ordered W0.5Mo0.5O3 [Pc, no. 7] by GW (G₀W₀@r²SCAN) → calculated Eg 3.4 eV
Ba2PdF6 [Cmce, no. 64] by HSE06 hybrid DFT → calculated Eg 4.1 eV
Be2BCN [P63/mmc] by HSE06 hybrid DFT → calculated Eg 2.2 eV
Rb3AsSe4 [I-43m] by HSE06 hybrid DFT → calculated Eg 2.3 eV
NaAlS2 [C2/c, no. 15] by r²SCAN+rVV10 → calculated Eg 3.8 eV
Li2V2O5 [C2/m, no. 12] by r2SCAN meta-GGA → calculated Eg 0.0 eV
SiC [Pbca, no. 61], start: r²SCAN by GW (G₀W₀@r²SCAN) → calculated Eg 3.8 eV; vs experiment: SiC (2H, P63mc): band gap 3.2 eV
PmCd4Zn2 [I4/mmm, no. 139] by r2SCAN meta-GGA (remark: 4f levels left out) → calculated Eg 0.0 eV